DFT results

compound	case	theory	Y Bader charge q (ground state) [e]	Bader charge difference Δq of Y (defective minus pristine crystal) [e]
cubic yttrium sesquioxide	O self-interstitial (O_i), charge +2, atom: Y with 7 O at 2.15 to 2.72 Å, 2.5 Å from the defect	r2SCAN meta-GGA	2.20	-0.01